Simulation summary

With DD-RSH-CAM, we obtain for Cl on O's site in rutile TiO2 in P42/mnm (remark: this method missed its lab check) an E(+/0) - E_VBM of 3.40 eV and an E_CBM - E(+/0) of 0.67 eV.